{"formula": "diamond (C)", "case": "sulfur-sulfur pair (SC–SC), +1 charge state, C_2h symmetry", "xc": "HSE06 at r2SCAN's lattice", "average S–C distance over 3 neighbors for the second of the defect's two S atoms [Å]": 1.705, "mean S–C distance (one S of the defect pair to 3 C neighbours) [Å]": 1.705}
{"formula": "C at the CSL interface of Mo(110) with two graphene layers", "case": "one solute atom per 1.12 nm², matched at 16:22 surface cells, rotated by 6.2°, graphene strained by -0.1% and -2.6%", "xc": "RPBE+D4", "remark": "the same calculation in r2SCAN missed its lab check; an idealized interface, with no sites tried inside the graphene; its dispersion energy is unsure; its electronic state is unsure", "Rice-Wang cohesion enhancement per segregant atom on the graphene fracture face (negative values indicate embrittlement) [eV]": 6.12}
{"formula": "reaction Mo(NH2)Cp2* + H* → Mo(NH2)(Cp)* + CpH* on Mo/N-terminated β-Mo2N(001)", "xc": "optB88-vdW//rev-vdW-DF2", "remark": "the same calculation in rev-vdW-DF2 missed its lab check; an adsorbate's ring lies on the surface, and has nearly left its metal; only an estimate, as no saddle converged", "transition-state energy relative to the separately adsorbed reactants [eV]": 1.75}
{"formula": "rock-salt ZrN", "sg": "No. 225", "case": "copper–vacancy pair moving on the zirconium sublattice, path: the lowest for long-range travel", "xc": "RPBE", "remark": "not checked against measurements", "lowest principal component of the activation elastic dipole tensor, transition state minus the orientation average of the ground state (positive if the crystal expands) [eV]": -4.0, "middle principal value of the elastic dipole difference between the transition state and the orientational average of the ground state, positive for expansion [eV]": 2.6, "largest principal value of the saddle-point elastic dipole tensor relative to the orientationally averaged ground-state dipole tensor (positive for lattice expansion) [eV]": 13.2}
{"formula": "amorphous InGaZnO₄ capped with amorphous SiO₂", "case": "added S atom (bonded to 1 Si at 2.13 Å, 1 Ga at 2.31 Å and 1 In at 2.60 Å; 0.7 Å into the amorphous InGaZnO4 from the interface) at an O vacancy with added S (charge 0; 0.7 Å into the amorphous InGaZnO4 from the interface) in a stack", "xc": "r2SCAN ΔSCF on HSE06 geometries", "remark": "atoms' shifts narrowly missed their lab check; one small model of the interface", "S 2p3/2 core level to amorphous InGaZnO₄ VBM energy separation (calibrated to one measured peak) [eV]": 159.66}
{"formula": "amorphous InGaZnO_x (In/Ga/Zn molar ratio 1/4/1)", "case": "Ga atom (bonded to 5 O at 1.88 to 2.09 Å), quenched, defect-free, sample ID 7", "xc": "r2SCAN with semicore states", "remark": "such values missed their lab check; a learned potential made the glass", "⁷¹Ga NMR quadrupolar coupling parameter C_Q [MHz]": -25.9}
{"formula": "ZrSi₂", "sg": "No. 63", "case": "S at a vacancy trap on the Zr sublattice, nearest neighbours of S: 2 Si, 5 Zr, off-lattice Si, with vacancy formation, S from the S₂ molecule, extracted Zr to elemental Zr", "xc": "r2SCAN+rVV10 on rescaled r2SCAN geometries", "remark": "not checked against measurements", "dissolution energy neglecting zero-point vibrations [eV]": 3.72, "solution energy including r2SCAN zero-point energy [eV]": 3.74}
{"formula": "single S adatom on monolayer h-BN", "xc": "r2SCAN+rVV10", "remark": "not checked against measurements", "energy change on adsorbing an isolated atom on the surface (negative if bound) [eV]": -0.761}
{"formula": "hydroxylated α-Al₂O₃(0001) surface with 15.3 bridging OH groups per nm²", "case": "surface O atom (bonded to H and 2 Al, and to Ga of the adsorbate; 0.1 Å above the adsorbate-free surface's top heavy atom) beside the adsorbed product of the step O-H* + O-GaEt2* → (O)2GaEt* + C2H6 (earlier: GaEt3 binds at O-H and loses Et as C2H6), surface coverage 0.73 nm⁻²", "xc": "r2SCAN on r2SCAN+rVV10 geometries", "remark": "the product may have lower forms", "ground-state QTAIM charge of O [e]": -1.42, "Bader charge of O with the core hole (hole charge included) [e]": -0.90}
{"formula": "hydroxylated monoclinic ZrO2(-111), with 4.5 bridging OH per nm²", "case": "reaction O-H* + AlMe2Cl → O-AlMeCl* + CH4 (first ligand exchange), 1.33 nm² cell", "xc": "rev-vdW-DF2//r2SCAN+rVV10", "remark": "r2SCAN+rVV10 missed its lab check on barriers; a lower path may exist", "activation energy from the adsorbed state [eV]": 0.75}
{"formula": "amorphous Ga-Zn mixed oxide with a molar Ga-to-Zn ratio of 1:1", "case": "Ga atom (bonded to 4 O; 1.98 Å from the defect) at an O vacancy (charge +2; the missing O was bonded to 2 Ga and 1 Zn; nearest metals Ga at 1.7 Å, Ga at 2.0 Å, Zn at 2.3 Å, Ga at 2.6 Å and Ga at 2.7 Å)", "xc": "r2SCAN meta-GGA", "remark": "not checked against measurements; a learned potential made the glass; without the cell's charged background, about 0.2 eV higher per unit of positive charge; with the core hole its sign may differ", "ΔE_B(Ga 1s, initial state) with respect to the pristine-film Ga average [eV]": 0.74, "initial-state chemical shift of the Ga 1s XPS binding energy from the same atom's defect-free value [eV]": 0.52}
{"formula": "bimolecular gas-phase abstraction step NH₂ + SiH₃N(CH₃)₂ → NH₃ + SiH₃N(CH₂)(CH₃)", "xc": "CCSD(T)//ωB97X-D3(BJ)", "enthalpy of reaction at 298 K [kJ mol⁻¹]": -63.1}
{"formula": "process that consumes Rh(CH₂CHCH₂)(CO)₂(g) and 8 H₂O(g) and evolves 5 CO₂(g) and 21/2 H₂(g) per atom of solid rhodium deposited", "xc": "optB88-vdW//rev-vdW-DF2", "remark": "this method missed its lab check, putting depositions too far uphill", "electronic energy of reaction [eV]": 1.92, "reaction free energy ΔG(T = 200 °C, p_i = 1 bar for each gas) [eV]": -2.89, "reaction free energy ΔG(T = 300 °C, p_i = 1 bar for each gas) [eV]": -3.51, "reaction free energy ΔG(T = 400 °C, p_i = 1 bar for each gas) [eV]": -4.17}
{"formula": "hexagonal La₂O₃", "case": "nitrogen-strontium pair (NO–SrLa), charge +3, spin 1/2, on the O site with 4 La at a mean 2.39 Å, about C1 symmetry, nucleus: La with 6 O at 2.36 to 2.60 Å and 1 N at 2.68 Å, 2.68 Å from the atom with the most spin, mean of 2 alike", "xc": "PBEsol on HSE06 geometries", "remark": "the isotropic part lacks core polarization", "¹³⁹La isotropic hyperfine coupling constant [MHz]": -10.2, "anisotropic HF constant b of ¹³⁹La (defined by A∥ = a + 2b) [MHz]": 1.29}
{"formula": "wurtzite ZnO, clean (101̄0) surface", "case": "ordered monolayer of the phosphonic acid C12H24F3O3P (R-PO(OH)2 → RPO3H* + H*, R = 12,12,12-trifluorododecyl, H* on a surface anion)", "xc": "rev-vdW-DF2", "remark": "not checked against measurements; a small difference, which magnifies errors; at one density or more, protons moved, so the layer isn't quite the equation's product", "ΔE per added molecule (2.39 → 2.98 molecules/nm², ΔE < 0 favorable) [eV]": -4.3, "ΔE per added molecule (2.98 → 3.98 molecules/nm², ΔE < 0 favorable) [eV]": -2.9}
{"formula": "MgO", "sg": "Fm-3m", "case": "interstitial P, charge -1", "xc": "HSE06 hybrid DFT", "d_NN(P–O) [Å]": 1.63, "P–O stretching force constant for the nearest O atom [eV/Å²]": 30.7, "shortest P–Mg distance around P (×3) [Å]": 2.21, "stretching force constant between phosphorus and each of its 3 nearest magnesium atoms [eV/Å²]": 13.5, "interatomic distance r between P and its 4th–6th closest Mg atoms [Å]": 2.40, "P–Mg stretching force constant for the 4th to 6th nearest Mg atoms [eV/Å²]": 5.1}